Q: What does r²SCAN give for Ba₂AsI [R3m]?
A: The mean electron mass is 0.59 m_e.

Task: estimate the GGA-PBEsol result for AlAsO₄ (aluminum orthoarsenate) [I4₁/amd].
Answer: mean electron mass 0.32 m_e